Compound; Space group; Case; Functional; Remark; Result; lab value
FeAu; R-3m, no. 166; -; HSE06; doubtful: it includes the strain energy of another functional's geometry; enthalpy of formation 0.1 eV atom⁻¹; -
CuTlS2; P-4m2; -; WC; -; enthalpy of formation -0.2 eV atom⁻¹; CuTlS2 (phase not stated): formation enthalpy -93.6 kJ/mol (298 K, EMF)
Ru2Al3; I4/mmm, no. 139; under biaxial strain of -1.5% in the (001) plane; PBEsol; -; V/N 13 Å³/atom; -
HfSnSi4CGe5; R3, no. 146; -; PBEsol; -; "mass density 5.574 g cm⁻³; mean distance to the closest neighbouring atom 2.248 Å; cell length a 5.937 Å; unit-cell parameter c 22.98 Å; ⟨dNN⟩ (Hf site, 4-fold coordination) 2.672 Å"; -